With DFT-r2SCAN, we obtain for ordered Mg0.5Zn0.5Se0.5S0.5 (space group P3m1) (remark: no self-trapped carrier was found) a stabilisation energy of the self-trapped hole relative to the delocalised hole of 0.00 eV.
With DFT-HSE06, we obtain for InAsSe (space group P21/m) a calculated minimum direct energy gap of 1.19 eV and a calculated electronic band gap E_g with SOC included of 0.90 eV.
Calculations on a B20 cobalt monosilicide(100) slab (space group P213) with RPBE yield an adsorption energy of atomic hydrogen at the GGA-RPBE level of -0.063 eV, an energy of adsorption of CO (GGA-RPBE) of -1.72 eV and a ΔE_H* − ΔE_CO* from RPBE of 1.66 eV.
Calculations on a TiTa2C3(103) slab (space group Immm) with RPBE (remark: on (103), next to C and Ta) yield an activation barrier E_a for dissociating gaseous H2 on the surface, calculated with the RPBE functional of 0.682 eV, a transition-state energy E_TS for dissociative adsorption of H2 with the RPBE functional of 0.68 eV and a RPBE dissociative adsorption energy of H2 (adjacent fragments) of 0.46 eV.
Calculations on WCo7 (space group P-6m2) with DFT-r2SCAN yield a compression modulus of 231 GPa.
Calculations on a neutral O vacancy in NaTi2O4 (space group Pnma) with DFT-r2SCAN yield a vacancy-induced change in total magnetic moment of 0.00 Bohr magnetons.
With DFT-r2SCAN, we obtain for a V6SiC3(10-1) slab (space group P21/m) an electron work function of 4.3 eV.
Calculations on CaTi2SnO6 (space group Pmn21) with DFT-HSE06 yield a calculated minimum direct energy gap of 2.10 eV and a calculated electronic band gap E_g with SOC included of 2.09 eV.
With DFT-PBEsol, we obtain for KTiTaO5 (space group Pnma) a compression modulus of 75 GPa.
With DFT-r2SCAN, we obtain for L12 La3In (space group Pm-3m) (remark: the magnetic order is undecided) a net magnetic moment μ of 0.2 Bohr magnetons per atom.
Calculations on TlAuBr4 (space group C2/c) with DFT-HSE06 yield a calculated band gap of 2.1 eV.
With r2SCAN+rVV10, we obtain for Li2MoBr6 (space group R-3) a largest local moment of 1.55 Bohr magnetons, a magnetisation μ_0M of 0.10 T and an energy advantage of parallel spin alignment over the best alternative arrangement of 10 meV per magnetic atom.